DFT results

At the transition-state theory on r²SCAN+rVV10 level, tricarbonyl(trimethylenemethane)ruthenium adsorbed on a full inhibitor layer of CF3COOH (bound by CF3COOH + NH2* → C2O2F3* + NH3; 3.4 per nm²), less one molecule per cell, on amorphous Si3N4 with 4.3 NH2 and 4.3 NH per nm² (1.16 nm² cell, gas at 10 Pa) (remark: not checked against measurements; one patch of a glass that a learned potential made; the slab has a lower form; with estimated vibrations) shows a log₁₀ of the equilibrium fractional surface coverage of the undissociated molecule at 250 °C, reactions excluded of -7.0.

According to r²SCAN, a Si dangling bond (backed by three Si, a centre of the Pb family) near the interface of Si(001)/SiO2 interface, model 3 (in the silicon, 0.9 Å away from interface 1) (remark: one site in one model; shallow levels aren't counted) has a thermodynamically stable charge state with the Fermi level at the Si valence band maximum of 0.00 e and an equilibrium defect charge for the Fermi level at EC of Si of -1 e.

At the PBE0-D3(BJ)//ωB97X-D3(BJ) level, the gas-phase ion-pair formation e⁻ + SnMe(OMe) → Sn(OMe)⁺ + CH3⁻ + e⁻ (remark: not checked against measurements) shows a 0 K thermochemical limit for the reaction of 8.95 eV.

According to r²SCAN-D4//ωB97X-D3(BJ), the gas-phase dissociation InF3(PMe3) → InF3 + PMe3 (remark: not checked against measurements) has an energy required to break the bond at T = 0 K of 1.68 eV.

At the HISS level, Ge on Si's site near the interface of amorphous SiO2 on amorphous InGaZnO4 (model 2) (2.5 Å deep in a-SiO2, measured from interface 1) (remark: one site in one model; shallow levels aren't counted) shows a stable charge state q for any EF in the a-InGaZnO4 gap of 0.00 e.

At the DD-PBE0 level, one extra H2O molecule (intact or dissociated into two OH groups) in amorphous In-Ga-Zn-O (In:Ga:Zn = 1:3:2) (at a site beside a void where it rests at charge 0 as two hydroxyls, with O bonded to Ga at 1.89 Å, Zn at 2.00 Å, Zn at 2.28 Å, and O bonded to Ga at 1.94 Å, Zn at 1.99 Å) (remark: a learned potential made the glass; not checked against measurements, and a related check on crystals missed; one site in one model) shows an energy of two hydroxyls relative to the intact molecule of -0.94 eV.

At the PBEsol ΔSCF on r²SCAN geometries level, a carbon vacancy next to boron at the carbon position in 4H-silicon carbide (4H polytype, charge +1, on the C site with 4 Si at 1.89 Å, atom: B with 4 Si at 1.87 to 1.95 Å, part of the defect) (remark: such values missed their lab check, which had only other elements) shows a B 1s XPS chemical shift vs. B on the Si site (q = -1) of -2.56 eV.

According to rev-vdW-DF2, Cp adsorbed on Mo(110) precovered with 10.7 O per nm² (lateral cell area: 1.12 nm²) (remark: this method missed its lab check on clean surfaces; the layer has a lower arrangement that the search missed) has a formation energy relative to CH4(g) and H2(g) of 4.13 eV and a ΔΔE_ads vs. clean surface (positive = weaker binding) of 0.63 eV.

At the HSE06 level, an O vacancy near the interface of HfO2 on SiO2 on Si(001) (0.1 Å into the amorphous HfO2 from interface 2, the first interface of SiO2 with HfO2, at a site bonded to 2 Hf + 1 Si) (remark: one site in one model; this method missed its lab check) shows an isotropic hyperfine coupling constant A_iso of the 177Hf nucleus with the most spin density, charge state -1 of 124.5 MHz.

According to LDA on r²SCAN+rVV10 geometries, a wurtzite AlN(0001) film sandwiched between two Mo(110) electrodes under short-circuit boundary conditions (8 cation layers thick, bcc Mo strained to match the film, abrupt interfaces, single domain) (remark: not checked against measurements) has an out-of-plane internal field E_int in the film (positive if parallel to the polarization) of 3.3 MV/cm.

At the RPBE level, Ta substituting for Al at the (101)[010] symmetric tilt grain boundary in θ-CuAl2 (1.08 solute atoms per nm²) (remark: not checked against measurements; a lower structure of the clean boundary exists) shows a segregation energy at the most favorable site relative to the corresponding bulk CuAl2 site, negative if segregating of -0.13 eV.

At the rev-vdW-DF2 with spin-orbit coupling level, a 5-layer stack of BN in Ab Bc Ab Bc Ca stacking (stacking written from the bottom layer up, anion sites capitalized) (remark: not checked against measurements) shows a conduction band minimum at M relative to the top vacuum level of -1.580 eV, a layer-projected weight of the conduction band minimum (CBM) on layer 1 from the bottom of 0.00 %, a layer-projected weight of the conduction band minimum (CBM) on layer 2 from the bottom of 7 %, a layer-projected weight of the conduction band minimum (CBM) on layer 3 from the bottom of 20 %, a layer-projected weight of the conduction band minimum (CBM) on layer 4 from the bottom of 37 % and a layer-projected weight of the conduction band minimum (CBM) on layer 5 from the bottom of 36 %.

According to r²SCAN, an O atom (bonded to 2 Ga and 1 Zn; 1.91 Å from the defect) at interstitial H (charge -1; as a hydroxyl; nearest metals Ga at 2.4 Å, Zn at 2.4 Å, Ga at 2.7 Å, Ga at 2.8 Å and Ga at 2.8 Å) in amorphous ternary oxide containing gallium and zinc in a mole ratio of 1 to 1 (remark: such values missed their lab check; a learned potential made the glass; metals trap two of the electrons, and in HSE06 such forms are almost never as stable as charge +1; includes a lasting rearrangement of the glass) has a ¹⁷O quadrupole coupling C_Q (eQV_zz/h) of 3.88 MHz and an electric field gradient asymmetry parameter of 0.62.

At the r²SCAN+rVV10 level, polar o-phase (Pca21) Hf0.5Zr0.5O2(001) with RuAl(110) top and bottom contacts shorted together (8 cation planes thick, ordered alloy, CsCl-type RuAl strained to fit the film, abrupt single-domain model, polarization counted from cubic fluorite, planes counted from the interface that the polarization points away from) (remark: not checked against measurements) shows a DOS(EF) of cation plane 1 of 0.062 per eV per cation, a DOS(EF) of cation plane 2 of 0.0030 per eV per cation, a DOS(EF) of cation plane 3 of 0.00022 per eV per cation, a DOS(EF) of cation plane 4 of 1.8e-05 per eV per cation, a DOS(EF) of cation plane 5 of 3.4e-05 per eV per cation and a DOS(EF) of cation plane 6 of 0.00042 per eV per cation.

At the B3LYP-D4/C-PCM level, TS2 for H2SO4-assisted Si–N hydrolysis of SiF3-N(SiH3)2 (Si3N4 cluster model) in water (3 further explicit waters, etchant at 1 mol/L, its parts already together, associative path; at this point: H transfer) shows a silicon–nitrogen separation along the bond to the leaving group of 1.808 Å and a magnitude of the imaginary frequency ν‡ of 1022 cm-1.

At the LDA level, polar orthorhombic (Pca21) HfO2 with Al on 3.12% of the cation sites and Ta on 3.12% of the cation sites (zero stress, single Hf30AlTaO64 SQS, single domain, axis 1 ∥ long axis, axis 3 ∥ P (fluorite reference)) (remark: not checked against measurements) shows an e33 of -1.53 C/m², an e31 of -1.55 C/m², an e32 of -1.45 C/m², an e15 of -0.23 C/m² and an e24 of 0.71 C/m².

At the HSE06 level, O vacancy in the vicinity of the a-InGaZnO4/a-HfO2 interface (site in the amorphous InGaZnO4 film, 4.1 Å off interface 2, bonds to 1 gallium and 3 indium) (remark: one site in one model; a metastable level; the glass itself may hold the carrier; this method missed its lab check; includes rebonding) shows a vertical defect level above the valence band edge of amorphous InGaZnO4, charge state +1 to 0 of 3.14 eV, an E(q = 0, geometry of q = +1) − E(q = 0, relaxed geometry) of 0.61 eV, a vertical defect level above the valence band edge of amorphous InGaZnO4, charge state 0 to +1 of 1.62 eV, an E(q = +1, geometry of q = 0) − E(q = +1, relaxed geometry) of 0.91 eV and a mass-weighted structural difference between the equilibrium geometries in charge states +1 and 0 of 4.6 amu^½ Å.

According to r²SCAN on r²SCAN+rVV10 geometries, reacted hexafluoroacetylacetone (enol) (split into C5HF6O2 (on Ga) and H (on O)) on a-InGaZnO4 (6.9 OH/nm²) (surface coverage 0.86 nm⁻²) (remark: one small patch, and a learned potential made the glass; the surface is metastable, as it has a lower form; other products may be lower) has an adsorbate-induced vacuum level shift relative to the adsorbate-free surface of 0.11 eV.

According to HSE06, an O vacancy near the interface of SiO2 on 4H-SiC(1-100) (2.6 Å into the amorphous SiO2 from interface 2, at a site bonded to 2 Si) (remark: one site in one model; one charge is only metastable; this method missed its lab check) has a Fermi level above the 4H-SiC VBM at which charge states +1 and 0 have equal formation energy of -0.21 eV, an EC − E(+1/0) for 4H-SiC of 3.34 eV, an ε(+1/0) − E_VBM, a-SiO2 of 2.22 eV and a CTL (+1/0) depth below the a-SiO2 CBM of 5.25 eV.

At the transition-state theory on r²SCAN+rVV10 level, the reaction Sc-O + H2O → Sc-OH + H-O of one molecule with one Sc-O bond in non-crystalline Sc2O3 (one scissile bond of 2.02 Å selected for a low-lying transition state, with 6 O around the target Sc and 3 Sc around the leaving O, whose other bonds are at 98° and 123° to it) (remark: not checked against measurements; a learned potential made the glass; other bonds change too; the attacked bond doesn't fully break; no tunnelling or back reaction) shows a decadic logarithm of the kinetic prefactor in s⁻¹ with the zero-point vibrational term at 25 °C of 13.2, a decadic logarithm of the kinetic prefactor in s⁻¹ with the zero-point vibrational term at 400 °C of 13.1 and a decadic logarithm of the kinetic prefactor in s⁻¹ with the zero-point vibrational term at 900 °C of 13.0.

According to r²SCAN, Si–vacancy pair on the W sublattice in W5Si3 (pentatungsten trisilicide) [I4/mcm] (remark: not checked against measurements; a lower path may exist) has a ΔVm (c axis) of -3.3 Å3 and a magnitude of the imaginary frequency at the saddle point along c of 3.2 THz.

According to CCSD(T)//ωB97X-D3(BJ), gaseous TeOF4 (name: tetrafluorooxotellurium) (remark: not checked against measurements) has a first vertical ionization energy of 12.90 eV, a first adiabatic ionization energy of 11.98 eV, a VEA of 1.93 eV and an anion vertical electron detachment energy (VEDE) of 4.94 eV.

According to PBE0-D3(BJ)//ωB97X-D3(BJ), F atom loss from gaseous TeO2F to form TeO2 (remark: not checked against measurements) has an energy required to break the bond at T = 0 K of 2.56 eV.

At the HSE06 on r²SCAN geometries level, an ordered alloy with Ge on 1 of 16 Si sites in Si [Fd-3m] (neutral Si15Ge cell of symmetry F-43m, in shear on (111) along [11-2], other stresses relaxed) (remark: on a coarse k-mesh that may miss the band edges) shows a bandgap between the highest occupied and lowest unoccupied states at the maximum of the r2SCAN stress–strain curve (zero if the guest species contributes free carriers) of 0.00 eV.

According to optB88-vdW//rev-vdW-DF2, the conversion of adsorbed RuF2 and adsorbed hydrogen into adsorbed RuF and adsorbed HF on Ru(0001) (remark: this method puts whole depositions too far uphill) has a surface reaction energy ΔE, each adsorbate in its own cell of 0.38 eV.

At the r²SCAN ΔSCF on r²SCAN+rVV10 geometries level, a C atom (in C3H9Si; bonded to 3 H and Si) of reacted SiMe3Cl (split into C3H9Si (on W) and Cl (on W)) on uncovered (110) face of tungsten (surface coverage 0.88 nm⁻²) (remark: not checked against measurements; other products may be lower) shows a C 1s CLS (reference: C bonded to 3 H and Si in gaseous SiMe3Cl, adsorbate-free surface WF added) of -1.49 eV, an initial-state part of the C 1s shift (relative to C bonded to 3 H and Si in gaseous SiMe3Cl, after adding the adsorbate-free surface's work function) of 0.88 eV and a final-state (screening) part of the C 1s shift (relative to C bonded to 3 H and Si in gaseous SiMe3Cl, after adding the adsorbate-free surface's work function) of -2.37 eV.

At the ωB97M-V//r²SCAN+rVV10 level, Mo(CO)6 adsorbed on a full inhibitor layer of butylphosphonic acid (bound by BuPO3H2 + OH* → PC4H10O3* + H2O; 5.4 per nm²), less one molecule per cell, on a-Al2O3 (7.2 OH/nm²) (slab cell with a surface area of 1.11 nm²) (remark: not checked against measurements; one patch of a glass that a learned potential made; the reference layer relaxed to a lower form; the slab has a lower form) shows a molecular ΔE_ads (negative for binding) of -0.71 eV.

According to r²SCAN+rVV10, wurtzite AlN co-doped with Mg (16.7% of cation sites) and Ta (8.33% of cation sites) ((0001)-oriented film at -3% biaxial strain, single Al36Mg8Ta4N48 special quasirandom structure) has a mass density of 4.191 g/cm3, an effective polar optical phonon frequency in the plane normal to c of 671 cm-1 and an effective polar phonon frequency along the c axis of 616 cm-1.

At the transition-state theory on r²SCAN+rVV10 level, the reaction H* + H* → H2(g) (recombinative desorption) at two top atoms that surface each other across a trough (Al-H and N-H) on otherwise clean AlN(10-10) (1.23 nm² cell) (remark: this method missed its lab check on barriers; the products lie above the transition state) shows a log10(k/s⁻¹) at 1100 °C of 9.1, a log10(k/s⁻¹) at 1350 °C of 9.7 and a log10(k/s⁻¹) at 1600 °C of 10.1.

At the ωB97M-V/SMD//B3LYP-D4 level, the first transition state in the aqueous oxidation of the Si-Si bond of Si(OH)F2-SiH3 (a cluster model of silicon) by H2O2 (3 further explicit waters, etchant at 1 mol/L, multistep oxidation; at this point: Si-O forms and H transfer) shows a Wiberg bond index of the Si–Si bond to the leaving group of 0.89, an IAO atomic charge at the Si centre of 1.60 e, an IAO charge on the leaving Si of 0.29 e and a forming-bond Si–O Wiberg index of 0.41.

According to rev-vdW-DF2, Ti(CH3CH(CH3)O)4 adsorbed on Si-terminated C54-TiSi2(111) (remark: this method missed its lab check) has a binding energy to the surface (negative if bound) of -1.83 eV and a reaction energy to form it from solid titanium and gaseous CH4, H2O and H2 of 2.41 eV.

At the ωB97M-V//PBE0-D3(BJ) level, the gas-phase reaction Si3H8 + H2O → SiH(SiH3)2(OH) + H2 (remark: not checked against measurements; the barrier from the reactants' complex may be much higher) shows a ΔH‡ (298 K), one step, relative to separated reactants of 147.0 kJ/mol, a GTS − ΣG(separated reactants) at 298 K and 1 bar, one step of 189 kJ/mol, a GTS − ΣG(separated reactants) at 500 K and 1 bar, one step of 219 kJ/mol and a GTS − ΣG(separated reactants) at 700 K and 1 bar, one step of 248 kJ/mol.